First-principles data

## interstitial H near the interface of Si2N2O on Si(001), 1.0 Å into the Si from interface 1, bonded to 1 Si at charge +1, bonded to 1 Si at charge -1, Fermi level at the VBM of Si, against H2 molecules
HSE06 results
remark: one site in one model; its depth differs with its charge; not checked against measurements
ΔH_f (q = -1): 2.11 eV

## aqueous cleavage of the Si-O bond of Si(CH2Cl)(CH3)2-OSiH3 (a cluster model of a silylated oxide or low-k film) by HF with H3O⁺, 1 M pre-complexed etchant, +3 explicit H2O, direct reaction, no adduct formed
ωB97M-V/SMD//B3LYP-D4 results
remark: this method missed its lab check; the change with temperature is unreliable
overall free-energy barrier ΔG‡ (80 °C, largest climb from the reactants or any earlier minimum): 92.1 kJ mol⁻¹
log10(k_Eyring/s⁻¹) per bond at 80 °C with 1 mol/L pre-associated etchant: -0.8

## nucleophilic cleavage of the Si–O bond in SiH3-OH by aqueous F⁻, associative pathway, 3 additional explicit waters, etchant concentration 1 mol/L
DLPNO-CCSD(T)/CBS//B3LYP-D4 plus ωB97M-V/SMD solvation results
remark: this method missed its lab check; rough, as its top isn't a saddle
base-10 logarithm of the per-bond Eyring rate in s⁻¹ at 25 °C and an etchant concentration of 1 mol L⁻¹: -1.7

## interstitial H near the interface of amorphous La2O3 on amorphous SiO2, 3.5 Å into the amorphous SiO2 from interface 2, bonded to 1 O at charge +1, bonded to 1 Si at charge -1
TASK results
remark: one site in one model; includes a wider rearrangement of the stack; its depth differs with its charge; the same calculation in HSE06 missed its lab check
defect level (+1/-1) above E_V of a-La2O3: 2.72 eV